DFT results

1. orthorhombic Tl<sub>2</sub>SnI<sub>4</sub> (Cmmm): r2SCAN+rVV10 mean Tl Bader volume 33.4 Å³, mean Sn Bader volume 25.9 Å³, mean I Bader volume 50.4 Å³
2. Sc3Cu (Pnma): DFT (r2SCAN) mean Sc Bader volume 15.2 Å³, mean Cu Bader volume 33.5 Å³
3. Bi2CuHfS5 (Cmc21): r2SCAN+rVV10 mean Bi Bader volume 23.5 Å³, mean Cu Bader volume 12.6 Å³, mean Hf Bader volume 12.3 Å³, mean S Bader volume 24.3 Å³
4. Cs2Si2S5 (C2/c): r2SCAN+rVV10 mean Cs Bader volume 38.6 Å³, mean Si Bader volume 5.8 Å³, mean S Bader volume 36.2 Å³
5. tetragonal Zr<sub>4</sub>GaGe<sub>7</sub> (I-4m2): DFT (r2SCAN) mean Zr Bader volume 14.5 Å³, mean Ga Bader volume 17.4 Å³, mean Ge Bader volume 20.3 Å³
6. orthorhombic Ti<sub>6</sub>TaAl<sub>5</sub> (Cmmm): DFT (r2SCAN) mean Ti Bader volume 12.7 Å³, mean Ta Bader volume 22.5 Å³, mean Al Bader volume 19.4 Å³
7. C6H11NO2 (P21/c): r2SCAN+rVV10 mean C Bader volume 7.5 Å³, mean H Bader volume 5.5 Å³, mean O Bader volume 16.9 Å³, mean N Bader volume 13.1 Å³
8. cubic BaBiO<sub>3</sub> (Fm-3m): DFT (r2SCAN) mean Ba Bader volume 24.7 Å³, mean Bi Bader volume 14.0 Å³, mean O Bader volume 15.0 Å³